- triclinic Mn2VSbO6 (P1, triclinic): r2SCAN+U density 5.47 g/cm³, energy above competing phases 17 meV/atom
- Nb5Se4 (I4/m): r2SCAN+rVV10 formation energy -0.8 eV per atom
- rhombohedral Sc2SiTe (R-3m, rhombohedral): r2SCAN meta-GGA energy of the cheapest swap of two unlike atoms 0.72 eV
- hexagonal RbHgAs (rubidium mercury arsenide) (P6_3/mmc, hexagonal): r2SCAN+rVV10 formation energy -0.4 eV per atom